When ilmenite-type sodium niobate (No. 148) is calculated with DFT (r2SCAN), the crystallographic density Dx is 4.25 g cm⁻³, the decomposition energy ΔEd (compound minus competing phases) is -49 meV per atom and the E_coh is 5.95 eV per atom. Experimentally, NaNbO3 (orthorhombic, Pbcm) has a density of 4.55 g/cm³. When BiFeO3 (Pna21) is calculated with r2SCAN+U, the crystallographic density Dx is 7.66 g cm⁻³. Experimentally, BiFeO3 (R3c) has a density of 8.39 g/cm³ (polycrystal, X-ray). We ran r2SCAN+rVV10 on trigonal CsNa2Sn3Sb3 (No. 156) and found that its crystallographic density Dx is 4.83 g cm⁻³, its decomposition energy ΔEd (compound minus competing phases) is 10 meV per atom and its E_coh is 2.78 eV per atom. When orthorhombic ScInMoO6 (No. 60) is calculated with DFT (r2SCAN), the crystallographic density Dx is 5.51 g cm⁻³ and the E_coh is 5.70 eV per atom. We ran r2SCAN+rVV10 on HgZnSnTe4 (I-4) and found that its crystallographic density Dx is 6.37 g cm⁻³, its decomposition energy ΔEd (compound minus competing phases) is 18 meV per atom and its E_coh is 2.54 eV per atom. We ran DFT (r2SCAN) on orthorhombic ordered Na0.5Li0.5N (No. 62) and found that its crystallographic density Dx is 2.16 g cm⁻³, its decomposition energy ΔEd (compound minus competing phases) is 22 meV per atom and its E_coh is 3.29 eV per atom. When TbB3O6 (Ibam) is calculated with DFT (r2SCAN), the crystallographic density Dx is 4.85 g cm⁻³. When AlS (Pnma) is calculated with DFT (r2SCAN), the crystallographic density Dx is 2.18 g cm⁻³, the decomposition energy ΔEd (compound minus competing phases) is 44 meV per atom and the E_coh is 4.27 eV per atom. We ran DFT (r2SCAN) on tetragonal MgCd2Sb2 (No. 137) and found that its crystallographic density Dx is 5.39 g cm⁻³, its decomposition energy ΔEd (compound minus competing phases) is 1 meV per atom and its E_coh is 2.02 eV per atom. When AlSBr (P213) is calculated with DFT (r2SCAN), the crystallographic density Dx is 2.75 g cm⁻³ and the E_coh is 3.87 eV per atom. We ran DFT (r2SCAN) on tetragonal TaW2Si5 (No. 123) and found that its crystallographic density Dx is 10.25 g cm⁻³, its decomposition energy ΔEd (compound minus competing phases) is 210 meV per atom, its E_coh is 6.07 eV per atom and its density of states at the Fermi energy is 0.45 per eV per atom. We ran DFT (r2SCAN) on cubic Pb3ZnO4 (No. 217) and found that its crystallographic density Dx is 10.11 g cm⁻³ and its decomposition energy ΔEd (compound minus competing phases) is 425 meV per atom. When monoclinic CuAgP4 (No. 7) is calculated with DFT (r2SCAN), the crystallographic density Dx is 4.61 g cm⁻³ and the E_coh is 3.47 eV per atom. We ran r2SCAN+rVV10 on YInS2 (R-3m) and found that its crystallographic density Dx is 4.39 g cm⁻³, its decomposition energy ΔEd (compound minus competing phases) is 65 meV per atom and its E_coh is 4.91 eV per atom. When cubic FeIr (No. 221) is calculated with DFT (r2SCAN), the crystallographic density Dx is 15.43 g cm⁻³, the decomposition energy ΔEd (compound minus competing phases) is -68 meV per atom, the E_coh is 6.08 eV per atom and the density of states at the Fermi energy is 0.24 per eV per atom. When InNb3Te2I6 (P3m1) is calculated with r2SCAN+rVV10, the crystallographic density Dx is 5.33 g cm⁻³, the decomposition energy ΔEd (compound minus competing phases) is 137 meV per atom and the E_coh is 3.55 eV per atom. When tetragonal TaCo4Ga3 (No. 123) is calculated with DFT (r2SCAN), the crystallographic density Dx is 10.46 g cm⁻³, the decomposition energy ΔEd (compound minus competing phases) is 19 meV per atom, the E_coh is 4.68 eV per atom and the density of states at the Fermi energy is 0.38 per eV per atom. When orthorhombic CoV2O6 (cobalt metavanadate) (No. 60) is calculated with r2SCAN+U, the crystallographic density Dx is 4.74 g cm⁻³ and the decomposition energy ΔEd (compound minus competing phases) is 10 meV per atom. When tetragonal Be2GeSiN4 (No. 82) is calculated with DFT (r2SCAN), the crystallographic density Dx is 4.15 g cm⁻³, the decomposition energy ΔEd (compound minus competing phases) is 7 meV per atom and the E_coh is 5.49 eV per atom. We ran DFT (r2SCAN) on cubic Sc3HfIr8Al4 (No. 221) and found that its crystallographic density Dx is 13.47 g cm⁻³, its decomposition energy ΔEd (compound minus competing phases) is 17 meV per atom, its E_coh is 6.68 eV per atom and its density of states at the Fermi energy is 0.41 per eV per atom. When Pd2ZrS4 (I41/a) is calculated with DFT (r2SCAN), the crystallographic density Dx is 5.67 g cm⁻³, the decomposition energy ΔEd (compound minus competing phases) is 33 meV per atom and the E_coh is 4.67 eV per atom. When monoclinic FeWO4 (iron tungstate) (No. 13) is calculated with DFT (r2SCAN), the crystallographic density Dx is 6.84 g cm⁻³, the decomposition energy ΔEd (compound minus competing phases) is 58 meV per atom, the E_coh is 5.99 eV per atom and the density of states at the Fermi energy is 0.15 per eV per atom. Experiment gives it a density of 7.5 g/cm³ (ferberite, specific gravity). When Y3CH (C2/m) is calculated with DFT (r2SCAN), the crystallographic density Dx is 4.65 g cm⁻³, the decomposition energy ΔEd (compound minus competing phases) is 116 meV per atom, the E_coh is 4.84 eV per atom and the density of states at the Fermi energy is 0.59 per eV per atom. When tetragonal LaGd4Y3O8Te2F4 (No. 99) is calculated with DFT (r2SCAN), the crystallographic density Dx is 6.79 g cm⁻³ and the decomposition energy ΔEd (compound minus competing phases) is 21 meV per atom.